Crystal  Symmetry  System  Method  Remark  Result
In4GaP4Sb  Imm2  at 3 GPa  DFT (PBEsol)  -  lowest zone-center optical phonon frequency (negative if imaginary) 26.79 cm⁻¹
AgCuSb  F-43m  (001) plane strained biaxially by -1.5%  DFT (PBEsol)  -  lowest zone-center optical phonon frequency (negative if imaginary) 105.8 cm⁻¹
CuScGeS4  I-4  -  r2SCAN meta-GGA  -  lowest zone-center optical phonon frequency (negative if imaginary) 78.75 cm⁻¹; average electronic part of the relative permittivity 6.547; static refractive index n(0) averaged over directions 2.559
Y4AsBiSb2  Cmmm  (001) plane strained biaxially by -1.2%  r2SCAN meta-GGA  -  lowest zone-center optical phonon frequency (negative if imaginary) 66.89 cm⁻¹
Sb2GeO5  Cmc21  -  MACE-MPA-0 (machine-learned potential)  -  lowest zone-center optical phonon frequency (negative if imaginary) 31.01 cm⁻¹
InAuI2  C2/m  -  r2SCAN meta-GGA  -  lowest zone-center optical phonon frequency (negative if imaginary) 14.44 cm⁻¹; average electronic part of the relative permittivity 7.492; static refractive index n(0) averaged over directions 2.737
Cu2MnSnSSe3  Cm  -  r2SCAN meta-GGA  -  lowest zone-center optical phonon frequency (negative if imaginary) 57.94 cm⁻¹
VPt  P4/mmm  -2% biaxial strain in the (001) plane  DFT (PBEsol)  -  lowest zone-center optical phonon frequency (negative if imaginary) 180.2 cm⁻¹
paramontroseite VO2  Pnma  (001) plane strained biaxially by -2%  MACE-MPA-0 (machine-learned potential)  -  lowest zone-center optical phonon frequency (negative if imaginary) 22.24 cm⁻¹
Mg2Al2Te4Se  P-3m1  -  HSE06+D3  -  lowest zone-center optical phonon frequency (negative if imaginary) 25.93 cm⁻¹
Sn5S2Te3  Cm  (001) plane strained biaxially by -1%  SevenNet-0 (machine-learned potential)  doubtful: it relaxed to a cell whose proportions differ from the given one's by over 8%  lowest zone-center optical phonon frequency (negative if imaginary) 26.98 cm⁻¹
Mg3Y  Pm-3m  -  PET-OMat-S (machine-learned potential)  -  lowest zone-center optical phonon frequency (negative if imaginary) 157.0 cm⁻¹